Computed values

Compound & Space group & Theory & Formation energy from the elements [eV atom⁻¹] \\
\hline
Sc$_4$TeSe$_3$ & Pmmm, No. 47 & r²SCAN & -1.6 \\